Computed values

At the r2SCAN+rVV10 level, a surface O atom (bonded to H and Si, and to B of the adsorbate; 3.2 Å below the adsorbate-free surface's top heavy atom) beside intact adsorbed BF3 on (101) surface of α-cristobalite SiO2 bearing 2.4 trimethylsiloxy and 2.4 OH groups per square nanometer (adsorbed at an areal density of 0.61/nm²) (remark: one of several forms of this termination) shows a bond length O-H of 0.97 Å, a bond length O-Si of 1.69 Å and a bond length O-B (to the adsorbate) of 1.70 Å.
According to r2SCAN with semicore states, an O atom (bonded to 1 In, 1 Ga and 2 Zn at 1.82 to 2.48 Å) in amorphous InGaZnO4 (defect-free, melt-quenched sample 4) (remark: such values missed their lab check; a learned potential made the glass) has a quadrupole coupling C_Q of ¹⁷O of -2.15 MHz.